ordered Mg0.2Hg0.8S (P3m1), uniaxial [1-100] strain of -3% | N12 (remark: doubtful: the gap is so narrow that the bands may be crossed or inverted) | theoretical E_g^dir: 0.050 eV
ordered KAl0.5In0.5Sb (Cm) | HSE06 | theoretical E_g^dir: 1.089 eV | modulus of rigidity (Hill average): 10.14 GPa | aggregate Young's modulus Y (VRH): 26.56 GPa | Hill-averaged Poisson ratio: 0.309 | speed of sound (longitudinal, polycrystalline): 3.156 km s⁻¹ | aggregate shear-wave velocity V_S: 1.658 km s⁻¹